Simulation summary

At the PBEsol+DMFT level, tetragonal Sc₂HfNbGe₂ [P4̄m2] shows a calculated VBM–CBM gap of 0.00 eV.
According to DFT-r2SCAN, a neutral Rb vacancy in monoclinic Rb₂TeN₂ [C2/c] (30-atom simulation cell) has a max. displacement of host atoms of 0.284 Å.
According to DFT-PBEsol, a substitutional Ta impurity at the Hf site in hexagonal La₃HfBi₅ [P6₃/mcm] (substitution level 1/4) has a mean density of states in a window of roughly ±0.4 eV centred on EF of 0.363 states/eV per atom.
At the HISS level, orthorhombic ordered Hf₁.₅Ti₀.₅NiSi₂ [Amm2] shows a calculated VBM–CBM gap of 0.00 eV.